{"compound": "CrSCl", "space_group": "Pmmn", "system": "(001)-plane biaxial strain: -0.5%", "method": "LDA", "magnetic moment [μB per atom]": 1.00}
{"compound": "Fe3CaO4", "space_group": "Pm-3m", "system": "magnetic configuration: parallel", "method": "PBEsol+SOC", "magnetic moment [μB per atom]": 1.50}
{"compound": "Pd5Pt2Co3", "space_group": "P4/mmm", "method": "optPBE-vdW", "magnetic moment [μB per atom]": 0.79}
{"compound": "MnAgIn2Te4", "space_group": "I-42m", "system": "+3% biaxial strain in the (001) plane", "method": "LDA", "magnetic moment [μB per atom]": 0.52}